Computed values

DFT (r2SCAN) predicts that tetragonal Sn₄Cu₄Au₃Pd [I4mm, #107] has an energy of mixing from PdCuSn and AuCuSn in the P4/nmm structure of 1.373 meV/atom.